{"compound": "S-site-doped 2H-MoS2 (P63/mmc) with an atomic ratio As/(S + As) of 2.08% (7.7×10²⁰ cm⁻³)", "system": "layered crystal in bulk form, neutral dopant superlattice, r2SCAN+rVV10 cell parameters of the undoped host, SOC excluded", "method": "TASK on r2SCAN+rVV10 geometries", "remark": "the same calculation in HSE06 missed its lab check; the band edge that is followed isn't the host's outermost in this method", "calculated E_g(doped) − E_g(undoped), taken between host-like band edges [eV]": -0.074}
{"compound": "1.3×10²¹ cm⁻³ Ga-doped SiC (polytype 4H, P63mc, Si-site dopant fraction 2.78%)", "system": "periodic supercell, dopant charge state q = 0, h site next to 4 C, undoped r2SCAN cell parameters, site point group 3m, SOC not included", "method": "HSE06 on r2SCAN geometries", "remark": "this method missed its lab check; another form is close in energy, and other methods may prefer it", "calculated E_g(doped) − E_g(undoped), taken between host-like band edges [eV]": -0.145}
{"compound": "S-site-doped 2H-WS2 (P63/mmc) with an atomic ratio P/(S + P) of 1.56% (5.7×10²⁰ cm⁻³)", "system": "layered crystal in bulk form, neutral dopant superlattice, r2SCAN+rVV10 cell parameters of the undoped host, SOC excluded", "method": "LAK on r2SCAN+rVV10 geometries", "remark": "the same calculation in HSE06 missed its lab check", "calculated E_g(doped) − E_g(undoped), taken between host-like band edges [eV]": -0.055}
{"compound": "Ge (Fd-3m) with Bi on 0.781% of the Ge sites (3.4×10²⁰ cm⁻³)", "system": "periodic array of neutral dopants, at the undoped r2SCAN lattice, no spin-orbit coupling, conduction band edge taken at L", "method": "LAK on r2SCAN geometries", "remark": "the same calculation in HSE06 missed its lab check", "calculated E_g(doped) − E_g(undoped), taken between host-like band edges [eV]": -0.033}
{"compound": "In2O3 (Ia-3) doped with tin to 9.5×10²⁰ cm⁻³ (3.12% of the indium sites)", "system": "neutral dopant in a periodic supercell, site coordinated by 6 O, undoped r2SCAN lattice parameters, site symmetry -3, without SOC", "method": "DFT-r2SCAN", "remark": "the same calculation in HSE06 missed its lab check; another form is close in energy, and other methods may prefer it", "calculated E_g(doped) − E_g(undoped), taken between host-like band edges [eV]": -0.053}
{"compound": "P42/mnm phase of SnO2 containing 1.1×10²¹ zirconium atoms per cm³ in place of 4.17% of its tin atoms", "system": "periodic dopants in the neutral charge state, lattice vectors of the r2SCAN-relaxed undoped host, spin-orbit effects omitted", "method": "LAK on r2SCAN geometries", "remark": "the same calculation in HSE06 missed its lab check", "calculated E_g(doped) − E_g(undoped), taken between host-like band edges [eV]": 0.181}
{"compound": "InP (space group F-43m) doped with 3.1×10²⁰ cm⁻³ Si occupying 1.56% of the In sublattice", "system": "periodically repeated neutral impurity, at the pure host's r2SCAN+rVV10 lattice constants, SOC not included", "method": "DFT-r2SCAN", "remark": "the same calculation in HSE06 missed its lab check", "calculated E_g(doped) − E_g(undoped), taken between host-like band edges [eV]": -0.052}
{"compound": "Sn-substituted In2O3 (Ia-3, 6.25% of the In sublattice, dopant concentration 1.9×10²¹ cm⁻³)", "system": "neutral dopant in a periodic supercell, site coordinated by 6 O, undoped r2SCAN lattice parameters, site symmetry -3, without SOC", "method": "HSE06 on r2SCAN geometries", "remark": "this method missed its lab check; another form is close in energy, and other methods may prefer it", "calculated E_g(doped) − E_g(undoped), taken between host-like band edges [eV]": -0.244}
{"compound": "β-Ga2O3 (space group C2/m) doped with 9.5×10²⁰ cm⁻³ Sn substituting for 2.5% of the Ga", "system": "neutral dopant in a periodic supercell, site coordinated by 6 O, undoped r2SCAN lattice parameters, without SOC", "method": "DFT-r2SCAN", "remark": "the same calculation in HSE06 missed its lab check", "calculated E_g(doped) − E_g(undoped), taken between host-like band edges [eV]": -0.059}
{"compound": "1.56 at.% Al-substituted Si (Fd-3m, impurity density 7.7×10²⁰ cm⁻³)", "system": "periodic dopants in the neutral charge state, lattice vectors of the r2SCAN-relaxed undoped host, spin-orbit effects omitted", "method": "HSE06 on r2SCAN geometries", "remark": "this method missed its lab check", "calculated E_g(doped) − E_g(undoped), taken between host-like band edges [eV]": -0.096}
{"compound": "R3m InGaZnO4 with 11.1% of the In atoms replaced by Tl (1.4×10²¹ cm⁻³)", "system": "gallium and zinc occupying different crystal layers, neutral dopant superlattice, r2SCAN cell parameters of the undoped host, SOC excluded", "method": "LAK on r2SCAN geometries", "remark": "the same calculation in HSE06 missed its lab check", "calculated E_g(doped) − E_g(undoped), taken between host-like band edges [eV]": -0.143}
{"compound": "InGaZnO4 (R3m) with Nb on 11.1% of the Ga sites (1.4×10²¹ cm⁻³)", "system": "crystal with Ga and Zn in separate layers, periodic array of neutral dopants, at the undoped r2SCAN lattice, site symmetry m, no spin-orbit coupling", "method": "TASK on r2SCAN geometries", "remark": "the same calculation in HSE06 missed its lab check; another form is close in energy, and other methods may prefer it", "calculated E_g(doped) − E_g(undoped), taken between host-like band edges [eV]": 0.077}
{"compound": "diamond-cubic Ge (Fd-3m) with 3.12% of its atoms replaced by As (1.4×10²¹ cm⁻³)", "system": "periodic charge-neutral doping, pristine r2SCAN lattice constants, SOC not included, using the L-valley conduction band edge", "method": "LAK on r2SCAN geometries", "remark": "the same calculation in HSE06 missed its lab check", "calculated E_g(doped) − E_g(undoped), taken between host-like band edges [eV]": -0.036}
{"compound": "Ga-substituted Si3Ge (P-4m2, 4.17% of the Si sublattice, dopant concentration 1.5×10²¹ cm⁻³)", "system": "ordered alloy, periodic array of neutral dopants, site beside 2 Si and 2 Ge, at the undoped r2SCAN lattice, site symmetry mm2, no spin-orbit coupling", "method": "HSE06 on r2SCAN geometries", "remark": "this method missed its lab check; another form is close in energy, and other methods may prefer it", "calculated E_g(doped) − E_g(undoped), taken between host-like band edges [eV]": -0.121}
{"compound": "1.0×10²¹ cm⁻³ Ge-doped SiC (polytype 4H, P63mc, Si-site dopant fraction 2.08%)", "system": "periodic supercell, dopant charge state q = 0, h site next to 4 C, undoped r2SCAN cell parameters, site point group 3m, SOC not included", "method": "HSE06 on r2SCAN geometries", "remark": "this method missed its lab check; another form is close in energy, and other methods may prefer it", "calculated E_g(doped) − E_g(undoped), taken between host-like band edges [eV]": 0.012}
{"compound": "diamond-cubic Ge (Fd-3m) with 3.12% of its atoms replaced by Si (1.4×10²¹ cm⁻³)", "system": "periodic charge-neutral doping, pristine r2SCAN lattice constants, SOC not included, using the L-valley conduction band edge", "method": "HSE06 on r2SCAN geometries", "remark": "this method missed its lab check; the band edge that is followed isn't the host's outermost in this method", "calculated E_g(doped) − E_g(undoped), taken between host-like band edges [eV]": 0.027}
{"compound": "SnO2 (P42/mnm) with Zr on 3.12% of the Sn sites (8.6×10²⁰ cm⁻³)", "system": "periodic array of neutral dopants, at the undoped r2SCAN lattice, no spin-orbit coupling", "method": "LAK on r2SCAN geometries", "remark": "the same calculation in HSE06 missed its lab check", "calculated E_g(doped) − E_g(undoped), taken between host-like band edges [eV]": 0.134}
{"compound": "β-Ga2O3 (space group C2/m) doped with 3.2×10²¹ cm⁻³ Ti (8.33% substitution on the Ga sublattice)", "system": "neutral dopant in a periodic supercell, site coordinated by 6 O, undoped r2SCAN lattice parameters, without SOC", "method": "HSE06 on r2SCAN geometries", "remark": "this method missed its lab check; other states lie between the host-like edges", "calculated E_g(doped) − E_g(undoped), taken between host-like band edges [eV]": 0.284}
{"compound": "diamond-cubic Si (Fd-3m) with 3.12% of its atoms replaced by N (1.5×10²¹ cm⁻³)", "system": "neutral impurities periodically arranged on sites of 3m symmetry, undoped crystal's r2SCAN cell dimensions, no spin-orbit interaction", "method": "LAK on r2SCAN geometries", "remark": "not checked against measurements; another form is close in energy, and other methods may prefer it; other states lie between the host-like edges", "calculated E_g(doped) − E_g(undoped), taken between host-like band edges [eV]": 0.030}
{"compound": "Sn-substituted 3C-SiC (F-43m, 1.56% of the Si sublattice, dopant concentration 7.6×10²⁰ cm⁻³)", "system": "periodic dopants in the neutral charge state, lattice vectors of the r2SCAN-relaxed undoped host, spin-orbit effects omitted", "method": "LAK on r2SCAN geometries", "remark": "the same calculation in HSE06 missed its lab check", "calculated E_g(doped) − E_g(undoped), taken between host-like band edges [eV]": -0.017}
{"compound": "In-doped ZnO (P63mc, 2.78% of Zn sites substituted, 1.2×10²¹ cm⁻³)", "system": "periodic dopants in the neutral charge state, lattice vectors of the r2SCAN-relaxed undoped host, spin-orbit effects omitted", "method": "DFT-r2SCAN", "remark": "the same calculation in HSE06 missed its lab check", "calculated E_g(doped) − E_g(undoped), taken between host-like band edges [eV]": -0.131}
{"compound": "SiGe (F-43m) with B on 0.926% of the Ge sites (2.2×10²⁰ cm⁻³)", "system": "ordered alloy, periodic array of neutral dopants, at the undoped r2SCAN lattice, no spin-orbit coupling", "method": "TASK on r2SCAN geometries", "remark": "the same calculation in HSE06 missed its lab check", "calculated E_g(doped) − E_g(undoped), taken between host-like band edges [eV]": -0.010}
{"compound": "1.0×10²¹ cm⁻³ P-doped SiC (polytype 4H, P63mc, Si-site dopant fraction 2.08%)", "system": "neutral dopant in a periodic supercell, quasi-cubic site with 4 C neighbors, undoped r2SCAN lattice parameters, 3m site symmetry, without SOC", "method": "LAK on r2SCAN geometries", "remark": "the same calculation in HSE06 missed its lab check; another form is close in energy, and other methods may prefer it", "calculated E_g(doped) − E_g(undoped), taken between host-like band edges [eV]": -0.028}
{"compound": "InP (F-43m) with 6.25% of the P atoms replaced by Bi (1.2×10²¹ cm⁻³)", "system": "periodically repeated neutral impurity, at the pure host's r2SCAN+rVV10 lattice constants, SOC not included", "method": "HSE06 on r2SCAN geometries", "remark": "this method missed its lab check", "calculated E_g(doped) − E_g(undoped), taken between host-like band edges [eV]": -0.182}